At the HSE06 level, YMn3Al4O12 (Im-3) (remark: not the ground state) shows a volume of 9.2 A^3/atom.
At the PBEsol level, Cd<sub>2</sub>Si<sub>2</sub>P<sub>3</sub>As (C2, #5) shows a volume of 21.6 A^3/atom.